NbRu in P4/nmm | SCAN | calculated VBM–CBM gap: 0.0 eV
Co in Fm-3m, -3% uniaxial strain along [001] | PBEsol | crystallographic density Dx: 9.432 g/cm³ | average nearest-neighbor distance: 2.432 Å | min. Co–1NN distance: 2.432 Å | longest Co–X distance (X = first-shell neighbor): 2.483 Å | mean ε_trans: 1.187 % [expt.: unstrained Co (β, Fm-3m): density = 8.7 g/cm³ (293 K)]
RbMnSb in P4/nmm | PBEsol (remark: not the ground state) | net magnetic moment μ: 1.4 μ_B/atom
infinite-layer CaFeO2 in P4/mmm | LDA | density of states within about 0.2 eV of the Fermi energy: 0.480 states/eV per atom | average Fermi velocity: 3.538 10⁵ m/s | degree of spin polarisation around EF: -60.53 % | largest single-site spin moment (m_max): 2.707 μB
zinc blende CdS in F-43m | HSE06 | a: 5.886 Å | crystallographic density Dx: 4.707 g/cm³ | average nearest-neighbor distance: 2.549 Å | min. S–1NN distance: 2.549 Å | longest S–X distance (X = first-shell neighbor): 2.549 Å [expt.: a = 5.84 Å (zincblende, 300 K), density = 4.82 g/cm³ (cubic)]
BaSr3Cd4Bi4S2 in Amm2 | PBEsol | mean atomic volume: 31 Å^3/atom
KAsHf2O6 in Amm2, at 9 GPa | GLLB-SC (remark: doubtful) | harmonic average of the effective mass of holes over crystal directions: 2.974 m₀
CaPbSn2Te4 in Imma, Imma order with 62% unlike pairs | HSE06 | mean atomic volume: 33 Å^3/atom
Ta2Nb2Ni5 in Immm, on the lattice of Ta2Nb2Ir5 | r²SCAN | calculated VBM–CBM gap: 0.0 eV
GeSe2 in Pa-3 | vdW-DF3-opt1 | mean atomic volume: 25 Å^3/atom
Sc6Zr3SO2 in C2/m | HISS+SOC | calculated VBM–CBM gap: 0.0 eV
Ta5Cr4Mo in P4/mmm | PBEsol (remark: without LO-TO splitting) | maximum zone-center phonon frequency (no LO-TO splitting): 289 cm-1
V4Co5P5 in I-4 | PET-OMat-S (machine-learned potential) | Voigt–Reuss–Hill shear modulus: 81.70 GPa | isotropic Young's modulus in the Voigt–Reuss–Hill (VRH) scheme: 212.7 GPa | elastic constant C11: 274.4 GPa | elastic constant C12: 127.8 GPa | elastic constant C13: 131.8 GPa | elastic constant C33: 277.9 GPa
TaPt3 in Fm-3m | HISS | density of states within about 0.2 eV of the Fermi energy: 0.629 states/eV per atom | average Fermi velocity: 5.593 10⁵ m/s | elastic constant C11: 161.5 GPa | elastic constant C12: 343.2 GPa | elastic constant C44: 156.9 GPa
PdSe2F2 in P-1 | M06-HF | calculated VBM–CBM gap: 5.4 eV
Cs2ReF6 in P-3m1 | PBEsol | mean atomic volume: 19 Å^3/atom
CoNi5Al in I4mm | PBEsol | formation energy: -0.1 eV per atom
Pd2CuSn in P4/mmm, at 4 GPa | SevenNet-l3i5 (machine-learned potential) | mean atomic volume: 15 Å^3/atom
Co8RuIr in P3m1 | PBEsol | crystallographic density Dx: 11.32 g/cm³ | average nearest-neighbor distance: 2.444 Å | a: 2.550 Å | lattice parameter c: 19.92 Å | mean distance between the ruthenium site and the 12 closest atoms: 2.537 Å
ZrPd5Ga in P4/mmm, -2% uniaxial strain along [001] | LDA | density of states within about 0.2 eV of the Fermi energy: 0.170 states/eV per atom
Rb3AsS4 in I-43m | HSE06 | calculated Eg^dir: 3.470 eV | harmonic average of the effective mass of holes over crystal directions: 1.897 m₀
ReO3-type WO3, +1.5% shear strain between [110] and [001] | HSE06 | calculated Eg^dir: 2.777 eV | strain-induced change in total energy: 0.748 meV per atom | shear stress: 1.163 GPa [expt.: unstrained WO3 (P21/c): smallest direct gap = 3.5 eV (direct optical gap, photoelectrochemical)]
YCrNi6 in P4/mmm | PET-OMat-S (machine-learned potential) | bulk modulus: 144 GPa
Ga6PAs5 in R3 | WC | effective mass of electrons: 0.04 m₀
Hg2SO4 in P2/c, -1.2% biaxial strain in the (001) plane | HSE06@PBE | calculated VBM–CBM gap: 3.1 eV
MgFePdPt in Pmm2 | PET-OMat-S (machine-learned potential) | bulk modulus: 139 GPa
CaMg5ZnCu in C2/m | HSE12s (remark: doubtful: it includes the strain energy of another functional's geometry) | energy difference ΔE with respect to the Imm2 ordered configuration: 1.138 meV per atom
TaOsAgO6 in P312, +2% biaxial strain in the (0001) plane, other dimensions held | r²SCAN | net magnetic moment μ: 0.2 μ_B/atom
MnCu5Al in P4/mmm, on the lattice of MnAu5Al | PBEsol+DMFT | largest persistent d-electron local moment in the paramagnet: 3.811 μB | max. d-shell μ_inst: 3.889 μB
Ti4VN4 in I4/m | r²SCAN | a: 6.564 Å | lattice parameter c: 4.250 Å | crystallographic density Dx: 5.413 g/cm³ | average nearest-neighbor distance: 2.028 Å
V5MnNi4 in P4/mmm | MACE-MPA-0 (machine-learned potential) (remark: without LO-TO splitting) | maximum zone-center phonon frequency (no LO-TO splitting): 265 cm-1
TiWCo9Cu in R3m | r²SCAN (remark: doubtful) | crystallographic density Dx: 10.07 g/cm³ | average nearest-neighbor distance: 2.484 Å | a: 5.046 Å | lattice parameter c: 18.52 Å | mean distance between the titanium site and the 12 closest atoms: 2.536 Å